First-principles data

Task: estimate the r2SCAN+rVV10 result for the reaction NH3(g) + C2H5* → NH2* + C2H6(g) (exchange with a surface group; the molecule's H atom bonds to the surface group's C atom, and the rest of the molecule stays on the surface) at a surface Ga atom on otherwise bare GaN(11-20) (adjacent N-H group, surface supercell of 1.14 nm²) (remark: not checked against measurements; the barrier may be largely the molecule's release from another site; the path ends above the lowest product, and the step's own rise may be far lower).
Answer: maximum uphill energy along the full pathway through desorption, from any state to any later one 2.15 eV

Q: What does harmonic transition-state theory on RPBE//rev-vdW-DF2 give for the reaction CCO* → C2* + O* on Mo(321) precovered with 18.9 O per nm² (1.11 nm² cell) (remark: the surface itself rearranges; the layer rearranges into a higher form than its reference, and a lower one may exist; an adsorbed state may be short-lived; the layer has a lower arrangement that the search missed; the barrier may be too high, as the path starts above the reactants' lowest state; counts from the reactant's rearranged layer; the top may be too high, as its layer is in a higher form than the reactant's; may include a further rebuilding of the surface)?
A: The log10 of the backward rate constant in site⁻¹ s⁻¹ at 300 °C and unit coverages is -12.6.

Task: estimate the r2SCAN+rVV10 result for the etch step CF3I(g) → CF3 (on 1 S) + I (on 1 Zn) (CF3I breaking its C-I bond) on zinc blende ZnS(110), unpassivated (1.22 nm² slab cell) (remark: not checked against measurements).
Answer: intrinsic barrier from the adsorbed state 1.93 eV, transition-state energy vs. reactants at infinite separation 1.35 eV, energy barrier for the back reaction 2.35 eV and maximum energy climb along the reaction path, from any state to a later one 1.93 eV

Task: estimate the r2SCAN on HSE06 geometries result for a defect pair of a lithium interstitial and boron incorporated on the silicon sublattice in α-quartz SiO<sub>2</sub> (charge +1, spin 1/2, about C1 symmetry, nucleus: Si with 4 O at 1.59 to 1.67 Å, 1.67 Å from the atom with the most spin) (remark: the isotropic part lacks core polarization).
Answer: ²⁹Si isotropic hf coupling (A<sub>xx</sub> + A<sub>yy</sub> + A<sub>zz</sub>)/3 36.0 MHz and ²⁹Si anisotropic HFCC A<sub>aniso</sub> (A∥ = A<sub>iso</sub> + 2A_aniso) -0.67 MHz

Q: What does ωB97M(2) with measured sublimation enthalpies and rev-vdW-DF2's formation energy of the solid give for the reaction 3 Rh(acac)3(g) + 4/3 Si3H8(g) → Rh3Si4(s) + 9 CH3CCH(g) + 9 CH2CO(g) + 5/6 H2(g) + 9 H2O(g) (acac: acetylacetonate) (remark: the same calculation in ωB97M-V missed its lab check)?
A: The reaction enthalpy at 298 K is 18.66 eV.

Q: What does ωB97M-V/C-PCM//B3LYP-D4 give for the Si(CH<sub>3</sub>)<sub>2</sub>F-OSiH<sub>3</sub> + H2O reaction (aqueous, H<sub>3</sub>PO<sub>4</sub>-assisted, Si-O cleavage, low-k OSG cluster model) (associative pathway, 3 additional explicit waters, etchant concentration 1 mol/L) (remark: this method missed its lab check)?
A: The Gibbs free energy of the reactant complex relative to the separated reactants at 25 °C is 34.2 kJ/mol, the ΔG‡(TS1) vs. separated reactants (Si–O formation, 25 °C) is 68.7 kJ/mol, the ΔG(INT) vs. separated reactants (adduct, 25 °C) is 66.0 kJ/mol, the Gibbs free energy of TS2 (Si–O bond cleavage with 2 H transfers) relative to the separated reactants at 25 °C is 92.8 kJ/mol and the ΔG of the product complex vs. separated reactants (25 °C) is 35.2 kJ/mol.

Q: What does GGA-PBEsol give for Be-doped wurtzite ZnO with Be on 8.33% of cation sites ((0001) layer biaxially strained by +3%, one Zn<sub>44</sub>Be<sub>4</sub>O<sub>48</sub> quasirandom cell, no configurational averaging) (remark: not checked against measurements)?
A: The lattice parameter a is 3.277 angstrom and the c-axis lattice parameter is 4.984 angstrom.

Q: What does HSE give for a Ga vacancy near the interface of pseudomorphic Al0.25Ga0.75N on GaN(0001) (3.6 Å into the GaN from interface 1, the Ga face, (0001), of GaN against Al0.25Ga0.75N, at a site bonded to 4 N, Fermi level at the VBM of GaN, against α-Ga) (remark: one site in one model; a broken-symmetry spin state; a hybrid's energy for a metal is a doubtful reference; not checked against measurements)?
A: The defect formation energy in charge state +1 is 7.14 eV.

Q: What does r2SCAN+rVV10 with HSE06 band edges give for Ni on As's site in alpha-As2Te3 in C2/m (on the 4i site with 6 Te neighbours at a mean 2.88 Å) (remark: spin-orbit coupling matters here, and is left out; less sure for a partly filled d or f shell; a charge may not be stable; this method missed its lab check)?
A: The (+/0) defect level above the top of the valence band is 0.31 eV, the (+/0) defect level below the bottom of the conduction band is 0.45 eV, the (0/-) defect level above the top of the valence band is 0.43 eV and the (0/-) defect level below the bottom of the conduction band is 0.33 eV.

Task: estimate the r2SCAN with semicore states result for a Ga atom (bonded to 5 O at 1.89 to 2.03 Å) in amorphous oxide with a metal composition of In:Ga:Zn = 3:1:1 (melt-quench model no. 6, without defects) (remark: such values missed their lab check; a learned potential made the glass).
Answer: ⁷¹Ga quadrupole coupling C_Q (eQV_zz/h) 19.6 MHz

Q: What does RPBE//rev-vdW-DF2 give for the reaction hfac* + HI* → Hhfac* + I* on Cu(111) (Hhfac: hexafluoroacetylacetone (enol), hfac: hexafluoroacetylacetonate) (remark: the path may rise further; only an estimate, as no saddle converged)?
A: The E<sub>a</sub> relative to separately adsorbed reactants is 0.49 eV.

Q: What does r²SCAN give for a defect pair of a missing silicon atom and scandium incorporated on the silicon sublattice in 4H-SiC (first defect on the hexagonal (h) and second on the cubic (k) Si site, net magnetic moment 3 μB when the charge is -2 and 2 μB when it is -3) (remark: the same atoms are lower as another defect; the spin is unsure; the pair isn't bound at some charges; such values missed their lab check)?
A: The full width at half maximum of the emission band at 0 K for hole capture at charge -3 is 0.31 eV.

Q: What does r2SCAN+rVV10//rev-vdW-DF2 give for the reaction Al(CH3)2Cl* → Al(CH3)Cl* + CH3* on Al-terminated Al3Ti(110) precovered with 3.6 CH3CH(CH3)O per nm² (1.4 nm² cell) (remark: the same calculation in rev-vdW-DF2 missed its lab check on clean surfaces' barriers; the layer rearranges into a higher form than its reference, and a lower one may exist; an adsorbed state may be short-lived; no saddle, and the path may rise further)?
A: The activation energy along the proposed path, from the adsorbed reactant is 0.33 eV.

Task: estimate the PBEsol on r2SCAN geometries result for an excess Si atom in non-crystalline W<sub>2</sub>C (largest-void insertion with ionic relaxation, mean of the per-site values) (remark: not checked against measurements; a learned potential made the glass; an estimate, as the glass settled further at some sites; the glass settled further at some sites).
Answer: heat of solution relative to bulk Si 0.06 eV

Q: What does RPBE//r2SCAN+rVV10 give for the reaction H* + H* → H2(g) (recombinative desorption) at two top atoms that face each other across a trough (Al-H and As-H) on AlAs(110), otherwise clean (A<sub>cell</sub> = 1.36 nm²) (remark: r2SCAN+rVV10 missed its lab check on barriers)?
A: The activation energy is 0.55 eV and the reverse barrier from the adsorbed products is 0.90 eV.

Q: What does r²SCAN give for a defect pair of carbon incorporated on the oxygen sublattice and carbon incorporated on the oxygen sublattice in α-Al<sub>2</sub>O<sub>3</sub> in No. 167 (charge +1, C1 symmetry, atom: one of the defect's two C, with 1 C and 3 Al as neighbours)?
A: The Einstein frequency along the stiffest axis (all other atoms fixed) is 1098 cm-1, the ν̃_E (intermediate-stiffness axis, all other atoms fixed) is 627 cm-1 and the ν̃_E (softest axis, all other atoms fixed) is 540 cm-1.

Q: What does transition-state theory on r2SCAN+rVV10 give for the reaction Si-O + H2 → Si-H + H-O of one molecule with one Si-O bond in Hf<sub>2</sub>Si<sub>2</sub>O<sub>5</sub>N<sub>2</sub> glass (at one 1.59 Å bond picked as typical, with the attacked Si bonded to 2 O and 2 N, and the leaving O to 1 Si and 1 Hf at an angle of 171° to the bond) (remark: not checked against measurements; a learned potential made the glass; other bonds change too; may be several orders of magnitude too high; the search is unsure in glasses with a metal; the attacked bond doesn't fully break; no tunnelling or back reaction)?
A: The common logarithm of the rate constant in s⁻¹ at T = 25 °C, given a molecule neighboring the bond is -33.9 and the log₁₀ of the pseudo-first-order rate constant per bond in s⁻¹, in equilibrium with gas at 1 bar and 25 °C is -34.9.

Q: What does rev-vdW-DF2//r2SCAN+rVV10 give for the reaction HfI2* + F* + HI(g) → HfI3* + HF(g) at the added Hf atom (originally bonded to 6 F) on HfF<sub>4</sub>(100) surface with one added formula unit of HfF<sub>4</sub> (1.52 nm² slab cell) (remark: not checked against measurements)?
A: The ΔE<sub>rxn</sub> for the ligand-uptake step is 0.48 eV.

Task: estimate the HISS result for cadmium incorporated on the gallium sublattice in beta-Ga<sub>2</sub>O<sub>3</sub> in No. 12 (Ga sublattice position coordinated by 6 O atoms, mean separation 2.00 Å, total spin magnetization 2 μB (charge state +1), 1 μB (charge state 0)) (remark: the host also self-traps holes; such values missed their lab check).
Answer: vertical emission energy for radiative capture of a hole by the defect in charge state 0 0.10 eV and vertical excitation energy from the VBM to the defect level, initial charge state +1 2.53 eV

Q: What does RPBE at r2SCAN's lattice give for a defect pair of a hydrogen interstitial and tungsten incorporated on the hafnium sublattice in monoclinic HfO<sub>2</sub> in No. 14 (charge 0, C1 symmetry, local vibrational mode: the 3rd highest of 3, a bend or wag of H across its bond to W)?
A: The harmonic vibrational wavenumber is 1037 cm-1.

Q: What does r²SCAN give for rhenium incorporated on the titanium sublattice in RuTi in No. 221 (remark: not checked against measurements; may not be converged with the cell's size)?
A: The defect formation energy of dissolved Re, chemical potentials fixed by bulk Re and bulk Ti is 2.59 eV.

Task: estimate the RPBE//rev-vdW-DF2 result for *CH<sub>3</sub>CH<sub>2</sub>I → *CH<sub>2</sub>CH<sub>2</sub>I + *H on Ru(0001) predosed with iodine to 4.9 atoms nm⁻² (slab cell with a surface area of 1.02 nm²) (remark: the reactant is unbound in this method, so this means little).
Answer: barrier height from the adsorbed reactant to the transition state 1.64 eV

Q: What does LAK on r2SCAN geometries give for an O atom (bonded to 2 Ga and 1 Zn at 1.84 to 1.93 Å) in amorphous In-Ga-Zn oxide (In:Ga:Zn = 2:1:3) (defect-free, quenched sample 3) (remark: such values missed their lab check; a learned potential made the glass)?
A: The ¹⁷O C_Q is 5.41 MHz.

Task: estimate the ωB97M-V/SMD//B3LYP-D4 result for the aqueous cleavage of the Ge-O bond of Ge(OH)3-OH by HF with H3O⁺ (3 further explicit waters, etchant at 1 mol/L, its parts already together, associative path) (remark: this method missed its lab check).
Answer: Gibbs free energy of the reactant complex relative to the separated reactants at 25 °C 22.7 kJ/mol, Gibbs activation energy ΔG‡ of TS1 measured from the separate reactants (2 H transfers with formation of the Ge-F bond, 25 °C) 33.6 kJ/mol, ΔG(INT) vs. separated reactants (adduct, 25 °C) -2.8 kJ/mol, Gibbs energy of the Ge–O cleavage transition state (TS2) at 25 °C measured from the reactants at infinite separation 15.6 kJ/mol and ΔG of the product complex vs. separated reactants (25 °C) 6.0 kJ/mol

Q: What does HSE06 on r2SCAN geometries give for an O atom (bonded to 2 Ga and 1 Zn; 2.72 Å from the defect) at an O vacancy holding one H (charge -1; as H on metal; the missing O was bonded to 1 Ga and 3 Zn; nearest metals Ga at 1.8 Å, Zn at 2.0 Å, Zn at 2.0 Å, Zn at 2.6 Å and In at 3.3 Å) in amorphous oxide with a metal composition of In:Ga:Zn = 1:3:6 (remark: such values missed their lab check; a learned potential made the glass; it may ionize in a larger cell; metals trap two of the electrons, and in HSE06 such forms are almost never as stable as charge +1)?
A: The ¹⁷O C_Q is 4.54 MHz.

Q: What does harmonic transition-state theory on r2SCAN+rVV10//rev-vdW-DF2 give for the elementary step Al(CH<sub>3</sub>)Cl* + * → AlCl* + CH<sub>3</sub>* on Al-terminated NiAl(100) (remark: the same calculation in rev-vdW-DF2 missed its lab check on barriers)?
A: The log10 of the rate constant of the forward reaction in s⁻¹ at 200 °C is 7.6, the log10 of the rate constant of the forward reaction in s⁻¹ at 300 °C is 8.5, the log10 of the rate constant of the forward reaction in s⁻¹ at 400 °C is 9.0 and the log10 of the backward rate constant in site⁻¹ s⁻¹ at 300 °C and unit coverages is 3.7.

Q: What does harmonic transition-state theory on r2SCAN+rVV10//rev-vdW-DF2 give for (CH3)2NNH2(ads) → N(CH3)2(ads) + NH2(ads) on Cl-covered Rh(111), initial Cl coverage 6.0 atoms nm⁻² (1.01 nm² surface supercell) (remark: the same calculation in rev-vdW-DF2 missed its lab check on clean surfaces' barriers; the layer rearranges into a higher form than its reference, and a lower one may exist; any barrier to entering the layer is left out; the slab's lower magnetic state isn't used; may be too fast, as any rise to the separated fragments isn't counted)?
A: The base-10 logarithm of the reaction probability per incident gas molecule at 300 °C, if not blocked by the layer is 0.0.

Task: estimate the r²SCAN result for the F-43m GaSb host with tin incorporated at 3.12% of the gallium lattice positions (5.5×10²⁰ cm⁻³) (periodic dopant array, charge state q = 0, cell fixed to the undoped r2SCAN+rVV10 lattice, no SOC) (remark: not checked against measurements).
Answer: doping-induced shift of the lowest level of the split conduction band edge -0.060 eV, CB-edge spectral weight in the lowest split level 85 %, doping-induced shift of the second-lowest level of the split conduction band edge 0.038 eV and unfolding weight of the second CBM sublevel in order of increasing energy 14 %

Task: estimate the r2SCAN-D4//ωB97X-D3(BJ) (ωB97X-V for some structures) result for NiCl<sub>2</sub> + SiHCl<sub>3</sub> → Ni(SiCl<sub>3</sub>)Cl + HCl (silylation, gas phase) (remark: not checked against measurements; the saddle lies below the separated products).
Answer: activation enthalpy at 298 K relative to the separated reactants on the singlet surface 29.9 kJ/mol

Q: What does ωB97X-D3(BJ) give for an intermediate of the gas-phase ligand exchange Ir(acac)(cod) + Al(CH3)3 → Ir(CH3)(cod) + Al(acac)(CH3)2 (singlet, with both the old and the new bonds; acac: acetylacetonate, cod: 1,5-cyclooctadiene)?
A: The entropy change from the isolated reactants at 298 K and 1 bar is -200.7 J/(mol K), the length of the additional Ir-Al bond between the two reactants is 2.58 angstrom, the MBO(Ir–Al) for the additional bond between reactants 1 and 2 is 0.37 and the sum of Hirshfeld atomic charges Σq over the fragment from reactant 1 is 0.15 e.

Task: estimate the r²SCAN result for Nb on Hf's site near the interface of amorphous HfO2 on amorphous SiO2 (0.2 Å into the amorphous HfO2 from interface 2, at a site bonded to 7 O) (remark: one site in one model; includes a wider rearrangement of the stack; not converged with the cell's size; the same calculation in HSE06 missed its lab check).
Answer: U_eff (q = -2) -0.44 eV and U_eff (q = -3) 1.29 eV

Q: What does r²SCAN give for Ca on Si's site in NiSi in Pnma (remark: not checked against measurements)?
A: The defect formation energy of dissolved Ca, chemical potentials fixed by bulk Ca and bulk Si is 1.67 eV.